First-principles data

Calculations on the reaction O-SiH2(NEt2)* + OH → O-SiH2(NEtCHMe)* + H2O (hydrogen abstraction by a radical; following O-H* + SiH2(NEt2)2 → O-SiH2(NEt2)* + HNEt2; the grafted Si is bonded to one O of the surface) on (101)-oriented alpha-cristobalite SiO$_2$ with a silanol number of 4.9 OH/nm2 (all single silanols) (cell area 1.63 nm²) with RPBE//r²SCAN+rVV10 (remark: not checked against measurements; no saddle was found) yield an overall barrier (largest rise from any state to a later one, desorption included) of 0.06 eV.
With PBEsol ΔSCF on r²SCAN+rVV10 geometries, we obtain for a surface Hf atom (bonded to 6 O and H, and to C of the adsorbate; 1.8 Å below the adsorbate-free surface's top heavy atom) beside intact adsorbed AlHMe2 on hydroxylated monoclinic HfO$_2$ ($\bar{1}$11) facet with 2.3 terminal OH and 2.3 μ-OH groups per nm² (θ = 0.76 nm⁻²) (remark: its lab check passed, but had no case like this; its calibration, in a metal, may not carry over; a bond of the surface opens; less sure for a transition metal in a compound) a core-level Hf 4f7/2 binding energy (from the vacuum level of the adsorbate-free surface, calibrated to one measured line) of 21.05 eV.
With r2SCAN, we obtain for an O atom (bonded to 4 In; 2.60 Å from the defect) at interstitial H (charge -1; as H on metal; nearest metals Zn at 1.7 Å, In at 1.9 Å, Zn at 2.6 Å, In at 3.2 Å and In at 3.3 Å) in amorphous 5:1:3 indium-gallium-zinc oxide (remark: such values missed their lab check; a learned potential made the glass; usually not the lowest form at this charge; includes a lasting rearrangement of the glass) a quadrupole coupling C_Q of ¹⁷O of 2.52 MHz and a field-gradient asymmetry η of 0.05.
With r²SCAN+rVV10 + transition-state theory with a kT/h prefactor, we obtain for a threefold-coordinated Ge atom bonded to three Si atoms near the interface of strain-relaxed Si$_{0.75}$Ge$_{0.25}$(001) with SiO$_2$ (0.5 Å into the Si0.75Ge0.25 from interface 2, total charge 0, reaction: Ge• + H2O → Ge-OH + H) (remark: one path at one site in one model; the released atom ends up bonded, not free; an end point may not be fully relaxed; the products have a lower arrangement; not checked against measurements) a log10 of the zero-point-corrected reverse rate per second (at 125 °C) of 7.1 and a log10 of the zero-point-corrected reverse rate per second (at 400 °C) of 9.7.
With r²SCAN with a full core hole, we obtain for an O atom (neighbours Ga at 1.80 Å (which has 4 O), Ga at 1.81 Å (4 O); 3.35 Å from the defect) at an O vacancy (charge 0; the missing O was bonded to 3 Ga; nearest metals Ga at 1.5 Å, Ga at 1.7 Å, Ga at 2.4 Å, Ga at 3.1 Å and Ga at 3.4 Å) in non-crystalline Ga-Zn oxide of metal composition Ga:Zn = 5:1 (1 eV smearing, energy calibration from the experimental ZnO peak position) (remark: not checked against measurements; a learned potential made the glass) a peak cross-section of the O K-edge absorption (1st of 4 peaks) of 0.87 Mb, a peak cross-section of the O K-edge absorption (2nd of 4 peaks) of 1.05 Mb, a peak cross-section of the O K-edge absorption (3rd of 4 peaks) of 0.81 Mb and a peak cross-section of the O K-edge absorption (4th of 4 peaks) of 0.33 Mb.
Calculations on SiH2C(CH3)(NCH3)2* → SiHC(CH3)(NCH3)2* + H* on the Ni/Si-terminated NiSi(010) surface (lattice parameters b < a < c) with harmonic transition-state theory on RPBE//rev-vdW-DF2 yield a log10 of the forward rate constant in s⁻¹ (200 °C) of 9.1, a log10 of the forward rate constant in s⁻¹ (300 °C) of 9.9, a log10 of the forward rate constant in s⁻¹ (400 °C) of 10.5 and a log10 of the backward rate constant in s⁻¹ (300 °C, per site at unit coverages) of 8.2.
Calculations on the iron–scandium complex ($\mathrm{Fe_{Ga}}$–$\mathrm{Sc_{Ga}}$) in alpha-gallium nitride (0 charge state, S = 5/2, symmetry close to C1) with HSE06 yield a net spin on all the Fe atoms of 4.12 electrons, a net spin on all the Ga atoms of 0.10 electrons, a net spin on all the N atoms of 0.75 electrons and a net spin on all the Sc atoms of 0.02 electrons.
With r2SCAN, we obtain for an extra Re atom in amorphous Ru37Ta37N26 (relaxed from the largest voids, mean over sites) (remark: a learned potential made the glass) a Bader charge of Re (at rest) of 0.27 e, a Bader volume of Re (at rest) of 16.2 Å³, a magnetic moment of Re (at rest) of 0 μB and a distance from Re to its nearest atom (at rest) of 2.10 Å.
Calculations on F on O's site next to N on O's site in cubic Y2O3 (Ia-3) (charge +1, spin 1/2, about C1 symmetry, nucleus: O with 4 Y at 2.21 to 2.34 Å, 4.64 Å from the atom with the most spin) with DD-PBE0 on HSE06 geometries yield an isotropic ¹⁷O hyperfine coupling a of -5.69 MHz, an axial ¹⁷O hyperfine coupling b (A∥ = a + 2b) of -2.34 MHz, a quadrupole coupling eQVzz/h of ¹⁷O of -0.72 MHz and a net spin on the atom (in its Voronoi cell) of 0.013 electrons.
With RPBE on rescaled rev-vdW-DF2 geometries, we obtain for inward diffusion of H at the Ru(0001) surface (the most weakly bound atom of an adsorbed layer of 15.7 H atoms/nm² (9 per cell), with the others left on the surface, from its most stable site up to 2.15 Å deep to that 2.15 to 4.3 Å deep) (remark: not checked against measurements; not the effective barrier, as the route passes a lower minimum that would trap the atom) an energy of the saddle point relative to the starting site (without zero-point energy) of 0.64 eV.
Calculations on the [1$\bar{1}$0]-oriented step edge on the (110) face of iridium (Ir) (#225) (unreconstructed monolayer-high step modeled by a (7 7 $\bar{1}$) vicinal slab with 13.4 Å terraces, site-averaged over Ir having 7 neighbors within a radius of 3.25 Å) with PBEsol yield an outward displacement from the bulk site (normal to the vicinal surface) of -0.15 Å, a mean change in its bond lengths from the bulk of -2.5 % and a centre of its occupied d states (relative to the Fermi level) of -2.96 eV.
Calculations on a Zn atom (neighbours O at 1.89, 1.92 and 1.97 Å; nearest metal Zn at 2.82 Å; 2.06 Å from the defect) at an O vacancy (charge +2; the missing O was bonded to 4 Zn; nearest metals Zn at 2.1 Å, Zn at 2.4 Å, Zn at 2.6 Å, Zn at 3.0 Å and Ga at 3.2 Å) in non-crystalline Ga-Zn oxide of metal composition Ga:Zn = 1:5 with r2SCAN (remark: such values missed their lab check; a learned potential made the glass; includes a lasting rearrangement of the glass) yield a quadrupole coupling C_Q of ⁶⁷Zn of 50.7 MHz and a field-gradient asymmetry η of 0.21.
With r²SCAN+rVV10, we obtain for In on Cd's site in Mg3CdTe4 (P-43m) (an ordered alloy) a unpaired electrons (charge +1) of 0.0, a unpaired electrons (charge 0) of 1 and a unpaired electrons (charge -1) of 0.0.
With HSE06 on r²SCAN+rVV10 geometries, we obtain for wurtzite AlN with Sr on 8.33% of the cation sites and Si on 8.33% of the cation sites (stress-free, one quasi-random Al40Sr4Si4N48 cell, lowest unconstrained path found for polarization reversal in 48 formula units) a calculated band gap (at the transition state) of 3.6 eV.
With DD-PBE0 on HSE06 geometries, we obtain for the gallium–sulfur complex ($\mathrm{Ga_{As}}$–$\mathrm{S_{As}}$) in zinc-blende gallium arsenide (#216) (charge +1, spin 1, about Cs symmetry, nucleus: Ga with 3 As at 2.43 to 2.47 Å and 1 Ga at 2.52 Å, 2.52 Å from the atom with the most spin, mean of 2 alike) (remark: the ground state is unsure; the isotropic part lacks core polarization) an isotropic ⁶⁹Ga hyperfine coupling a of 124 MHz and an axial ⁶⁹Ga hyperfine coupling b (A∥ = a + 2b) of 26.1 MHz.
With r2SCAN, we obtain for monoclinic (P21/c) Hf$_{0.5}$Zr$_{0.5}$O$_2$ where Al and Gd occupy 3.12% and 3.12% of the cation sites and compensating vacancies occupy 1.56% of the O sites (0 GPa, Hf$_{15}$Zr$_{15}$AlGdO$_{63}$ quasirandom supercell, single configuration) (remark: not checked against measurements) a mean optical permittivity of 4.63.
With RPBE//rev-vdW-DF2, we obtain for the reaction Al(CH3CH(CH2)CH3)(Me-amd)* → Al(Me-amd)* + CH3CH(CH2)CH3* on Al-terminated NiAl(100) (Me-amd: N,N'-dimethylacetamidinate) an activation barrier from the adsorbed reactant of 1.67 eV.
Calculations on the lithium–vacancy complex ($\mathrm{Li_{Zn}}$–$\mathrm{V_{Zn}}$) in cubic zinc sulfide (minimum-energy geometry along the jump path) with r2SCAN (remark: the pair may not be bound; an unsure charge correction; not checked against measurements) yield a relaxation volume (charge -3, Fermi level at the valence band top) of -6.8 Å³ and a relaxation volume (charge -3, Fermi level at the conduction band bottom) of -34.9 Å³.
With PBEsol on r²SCAN geometries, we obtain for dissolved Ag in NbN (P-6m2) (rich limits set by the pure elements or spontaneous vacancies, ignoring other compounds) (remark: the same calculation in r2SCAN missed its lab check; this route is in doubt) an equilibrium activation energy of diffusion by N vacancies, from its most stable site (Nb-rich) of 7.87 eV and an equilibrium activation energy of diffusion by N vacancies, from its most stable site (N-rich) of 15.86 eV.
Calculations on the etch step COF2(g) → COF (on 1 Mg and 1 O) + F (on 2 Mg), with the surface's Mg-O parted (COF2 breaking its C-F bond) on pristine MgO(100) (cell area 1.41 nm²) with RPBE//r²SCAN+rVV10 (remark: not checked against measurements; a lower path may exist; the path starts from an adduct; the product is barely a minimum; the saddle covers only a later part of the step; the saddle covers only part of the step; the saddle may be that of another motion) yield a reverse barrier of 0.02 eV.
With r²SCAN+rVV10, we obtain for the reaction W* + CO(g) → W(CO)* at the added W atom (originally bonded to 4 W) on W(110) with an adatom (1.77 nm² cell) (remark: not checked against measurements; a state may be metastable) a reaction energy of the ligand's uptake of -2.40 eV.
Calculations on the gas-phase ligand exchange MoO2(acac)2 + SiH2I2 → MoO2(acac)I + SiH2IOC(CH3)(CHC(CH3)(O)) (acac: acetylacetonate) with transition-state theory with Eckart tunneling on ωB97M-V//ωB97X-D3(BJ) (remark: not checked against measurements; a far lower saddle may exist) yield a log10 of the rate constant in cm³ molecule⁻¹ s⁻¹ (100 °C, high-pressure limit) of -21.0, a log10 of the rate constant in cm³ molecule⁻¹ s⁻¹ (200 °C, high-pressure limit) of -20.2, a log10 of the rate constant in cm³ molecule⁻¹ s⁻¹ (300 °C, high-pressure limit) of -19.6 and a log10 of the rate constant in cm³ molecule⁻¹ s⁻¹ (400 °C, high-pressure limit) of -19.1.
With ωB97M-V//ωB97X-D3(BJ), we obtain for the gas-phase reaction Hf(CH3O)(MeCp)2(CH3) + Si(NH2)4 → Hf(CH3O)(MeCp)(CH3)(NH2) + Si(NH2)3(cyclo[C(CH3)CHCHCHCH]) (second reactant: a molecular model of an amino group; surface modeled: silicon nitride) (remark: another of the model's groups binds in the highest saddle, which may lie too low) a Eckart tunneling factor at the highest transition state (100 °C) of 1, a Eckart tunneling factor at the highest transition state (200 °C) of 1, a Eckart tunneling factor at the highest transition state (300 °C) of 1 and a Eckart tunneling factor at the highest transition state (400 °C) of 1.
With r²SCAN ΔSCF on r²SCAN+rVV10 geometries, we obtain for a C atom (in C2CoNO3; bonded to O and Co; one of 2 alike) of the adsorbed product of the step Co(CO)3(NO) → Co(CO)2(NO)* + CO on (0001) face of beta-Si$_3$N$_4$ bearing 6.0 NH$_2$ and 6.0 NH species per square nanometre (θ = 0.67 nm⁻²) (remark: not checked against measurements; the product may have lower forms) an initial-state part of the C 1s shift (relative to C bonded to O and Co in gaseous Co(CO)3(NO)) of -1.82 eV.
Calculations on gaseous PMe2(NHtBu) (name: (tert-butylamino)dimethylphosphine) with binary-encounter-Bethe (BEB) theory on Hartree-Fock orbitals with an ωB97M-V threshold (remark: this method missed its lab check) yield a peak total electron-impact ionization cross section of 22.1 Å².
Calculations on the reaction O-H* + O-Ta(NtBu)(NEt2)2* → (O)2Ta(NtBu)(NEt2)* + HNEt2 (later ligand exchange; following O-H* + Ta(NtBu)(NEt2)3 → O-Ta(NtBu)(NEt2)2* + HNEt2; the grafted Ta is bonded to two O of the surface) on amorphous InGaZnO4 with 6.9 OH per nm² (1.16 nm² cell) with r²SCAN+rVV10 (remark: this method missed its lab check on barriers; a higher saddle may lie on the way; a lower path may exist; one patch of a glass that a learned potential made) yield an activation barrier of 0.95 eV, a reverse barrier (from the adsorbed products) of 0.15 eV and an overall barrier (largest rise from any state to a later one, desorption included) of 1.32 eV.
With HSE06 on r²SCAN geometries, we obtain for a Zn atom (bonded to 4 O at 1.93 to 2.05 Å) in amorphous 3:2:1 indium-gallium-zinc oxide (defect-free quenched configuration #7) (remark: such values missed their lab check; a learned potential made the glass) a quadrupole coupling C_Q of ⁶⁷Zn of 31.0 MHz.
With r²SCAN-D4//ωB97X-D3(BJ), we obtain for the gas-phase abstraction Ni(tmeda)Cl2 + OH → Ni(CH3N(CH2)CH2CH2N(CH3)CH3)Cl2 + H2O (tmeda: tetramethylethylenediamine) (remark: the same calculation in ωB97M-V missed its lab check on transition metals' reaction enthalpies; spin-contaminated) a reaction enthalpy at 298 K of -170.6 kJ/mol.
With r²SCAN + T-matrix, we obtain for arsenic at a substitutional site ($\mathrm{As_{C}}$) in cubic diamond (carbon) (charge state +1) (remark: not checked against measurements) a lowest resonant phonon-scattering frequency (sharp or broad, from the scattering phase shifts) of 9.3 THz.
With PBEsol, we obtain for randomly placed W atoms on Al sites in CuAl2 (I4/mcm) (2.9 per 100 lattice sites, or 4% of the Al sites) a density of states at the Fermi level of 0.36 states/(eV atom).
Calculations on substitutional phosphorus on the calcium site ($\mathrm{P_{Ca}}$) in α-calcium fluoride (chemical potentials referenced to the elemental phases) with HSE06 (remark: not checked against measurements) yield a formation energy with Fermi level in mid gap of 8.24 eV, a most stable charge with Fermi level in mid gap of 1 e, a formation energy with Fermi level at valence band top (charge +3) of -4.72 eV, a formation energy with Fermi level at valence band top (charge +1) of 3.52 eV, a formation energy with Fermi level at valence band top (charge 0) of 9.60 eV and a formation energy with Fermi level at valence band top (charge -1) of 16.02 eV.
Calculations on an O atom (bonded to 3 Ga; 2.88 Å from the defect) at an O vacancy (charge +2; the missing O was bonded to 1 In and 2 Ga; nearest metals Ga at 2.6 Å, In at 2.6 Å, Ga at 2.8 Å, Ga at 3.0 Å and Ga at 3.2 Å) in amorphous 1:4:1 indium-gallium-zinc oxide with r2SCAN (remark: not checked against measurements; a learned potential made the glass; without the cell's charged background, about 0.2 eV higher per unit of positive charge; with the core hole its sign may differ) yield an initial-state O 1s binding-energy shift (relative to its element's mean in the defect-free film) of 0.16 eV and an initial-state O 1s binding-energy shift (relative to the same atom without the defect) of 0.52 eV.